crystal; symmetry; case; functional; remark; energy relative to the P21/m structure [meV/atom]
tetragonal MgSb2; I4/mmm, tetragonal; -; PBE; doubtful: it includes the strain energy of another functional's geometry; 73.05
B2 CoFe; Pm-3m, cubic; -; MEAM (force field); -; 5.47
B2 NiTi; Pm-3m, cubic; -; AM05; doubtful: it includes the strain energy of another functional's geometry; 46.05
LiV2O4 spinel; -; Fd-3m symmetry before optimization; PBEsol; doubtful: it includes the strain energy of another functional's geometry; -47.21
monoclinic BaSb2; C2/m, monoclinic; -; r²SCAN; doubtful: it includes the strain energy of another functional's geometry; 87.86
orthorhombic MgCuO2; Cmme, orthorhombic; -; MACE-MPA-0 (machine-learned potential); -; -43.53
orthorhombic MoO3; Cmcm, orthorhombic; -; PBEsol; doubtful: it includes the strain energy of another functional's geometry; 12.03
AsP2; C2/m; -; PET-OMat-S (machine-learned potential); doubtful: it includes the strain energy of another functional's geometry; -32.66